We ran PBEsol on the (100) surface of Ca4BiTe2I (I4/mmm) (9.5 Å film) and found that its ionisation energy is 3.94 eV.
We ran r2SCAN on a (010)-oriented film of CuGeSiP3 (film thickness ~8 Å, plane indexed on the ordered lattice, As replacing the outermost P atoms) and found that its ionisation energy is 5.18 eV.
When the (010) surface of Cs2Tl3Cl5 (C2/m) (9.1 Å film) is calculated with HSEsol, the ionisation energy is 5.74 eV.
We ran r2SCAN on the (0001) face of ordered Si0.5Ge0.5 (P-6m2, No. 187) (19.3 Å layer with hydrogen surface passivation) and found that its ionisation energy is 4.41 eV.
We ran r2SCAN on the (100) face of Ag2AlBSe4 (I-4, No. 82) (11.5 Å thick film) and found that its ionisation energy is 5.76 eV.
We ran HSE06 on the (001) surface of CsInBr2 (C2/c) (16.7 Å film) and found that its ionisation energy is 4.79 eV.
When the (110) face of HgZnSeTe (Pmn2_1, No. 31) (7.7 Å thick film) is calculated with LDA, the ionisation energy is 5.41 eV.
When the (010) surface of Ag2CdGeSeTe3 (Cm) (13.3 Å film) is calculated with HSEsol, the ionisation energy is 5.63 eV.
We ran r2SCAN on the (010) surface of SnGe3Se3Te (Cm) (4.1 Å film) and found that its ionisation energy is 5.01 eV.
When the (001) face of platinum disulfide (Fd-3m, No. 227) (7.5 Å thick film) is calculated with HSE06, the ionisation energy is 5.97 eV.
When the (110) face of ordered Si0.5Ge0.25Sn0.25 (Fmm2, No. 42) (13.0 Å layer with hydrogen surface passivation) is calculated with r2SCAN, the ionisation energy is 4.54 eV.
When the (001) face of scheelite-type calcium molybdate (11.3 Å thick film) is calculated with r2SCAN, the ionisation energy is 7.72 eV.
We ran HSE06 on a (11-20)-oriented film of silver indium selenide (thickness ≈ 9 Å, indices referred to the ordered cell) (remark: doubtful: this k-mesh is coarse for a metal) and found that its ionisation energy is 6.02 eV.
When the (100) face of Co2Ge3O8 (C2/m, No. 12) (14.3 Å thick film) is calculated with HSE06, the ionisation energy is 5.92 eV.
We ran SCAN+rVV10 on the (110) surface of Mg3BN3 (P4/mmm) (4.4 Å film) and found that its ionisation energy is 4.38 eV.
When the (100) face of Cd3Zn2Se2Te3 (Imm2, No. 44) (4.3 Å thick film) is calculated with HSE12s, the ionisation energy is 5.79 eV.
We ran r²SCAN+rVV10+SOC on the (11-20) face of Pb2SnSTe2 (P3m1, No. 156) (6.6 Å thick film) and found that its ionisation energy is 4.62 eV.
When the (100) surface of Ga3Al2P5 (C2) (4.3 Å film) is calculated with r²SCAN+D3(BJ), the ionisation energy is 5.21 eV.
We ran PBEsol+D3(BJ) on the (010) face of Be2HgZnSe4 (Cm, No. 8) (3.9 Å thick film) and found that its ionisation energy is 6.03 eV.
When a sheet of BiSbSTe2 is calculated with LDA, the ionisation energy is 5.48 eV.
We ran TASK on the (110) face of K3ReH6 (Fm-3m, No. 225) (9.0 Å thick film) and found that its ionisation energy is 1.13 eV.
We ran r2SCAN on a tungsten-on-molybdenum substitution (8-fold site) in a sheet of MoSTe (1 in every 12 substituted) and found that its ionisation energy is 5.32 eV.
We ran HSE06 on the (11-20) face of HgInPSe (R3m, No. 160) (6.3 Å thick film) and found that its ionisation energy is 5.80 eV.
We ran rVV10 on a two-dimensional crystal of AgInP2Se6 (P-31c, No. 163) (4-layer) and found that its ionisation energy is 5.54 eV.
We ran BEEF-vdW on the (010) face of ordered Cd0.5Zn0.5S (Pmc2_1, No. 26) (6.9 Å thick film) and found that its ionisation energy is 6.17 eV.
When a two-dimensional crystal of platinum diselenide (R-3m, No. 166) (2-layer) is calculated with vdW-DF, the ionisation energy is 5.53 eV.
When the (010) face of LiCdInSe3 (Cm, No. 8) (4.2 Å thick film) is calculated with PBEsol, the ionisation energy is 6.01 eV.
We ran HSE06 on the (100) face of ZrSnS4 (P2_1, No. 4) (6.2 Å thick film) and found that its ionisation energy is 7.34 eV.
When the (001) face of ordered SnS0.2Se0.8 (I4/mmm, No. 139) (14.8 Å thick film) is calculated with r2SCAN, the ionisation energy is 3.95 eV.
When the (001) face of CsNaMgO2 (C2/c, No. 15) (9.7 Å thick film) is calculated with HSE06, the ionisation energy is 3.89 eV.
We ran LDA on the (10-10) face of rhombohedral sodium azide (7.4 Å thick film) and found that its ionisation energy is 4.33 eV.
We ran r²SCAN+D3(BJ) on a two-dimensional crystal of silicon monotelluride (C2, No. 5) (2-layer) and found that its ionisation energy is 4.33 eV.